Simulation summary

r2SCAN meta-GGA run on Li2Sn5 in P4/mbm finished: elastic constant (C11) = 63.5 GPa, elastic constant (C12) = 56.1 GPa, elastic constant (C13) = 21.9 GPa, elastic constant (C33) = 99.1 GPa, elastic constant (C44) = 26.3 GPa, elastic constant (C66) = 17.0 GPa
r2SCAN meta-GGA run on delta′-SrSiO3 finished: elastic constant (C44) = 39.3 GPa, elastic constant (C55) = 40.3 GPa, elastic constant (C66) = 51.2 GPa, elastic constant (C15) = -10.4 GPa, elastic constant (C25) = -9.5 GPa, elastic constant (C35) = 0.1 GPa